Computed values

ruthenium silicide (Ru2Si) (Pnma), 0.2 at% Ru above stoichiometry
functional: PBEsol + dilute-defect thermodynamics
remark: the same calculation in r2SCAN missed its lab check on diffusion in compounds
effective activation energy at 300 °C of diffusion by the Ru vacancy, formation plus migration (along a): 3.95 eV
effective activation energy at 300 °C of diffusion by the Si vacancy, formation plus migration (along a): 4.54 eV